Ga dangling-bond centre with two As and one O neighbours near the interface of Al2O3 and cation-terminated In0.5Ga0.5As(001), 0.5 Å into the In0.5Ga0.5As from interface 1, the upper cation-terminated (001) face of In0.5Ga0.5As against Al2O3, total charge +1, reaction: Ga-H + H in a bond of the channel → bare Ga + H2 by HISS (remark: one path at one site in one model; the bonds that change differ from those named; the products have a lower arrangement; not checked against measurements) => energy of the final state relative to the neutral dangling bond alone, H2 in the gas and a hole at the valence edge of In0.5Ga0.5As -0.98 eV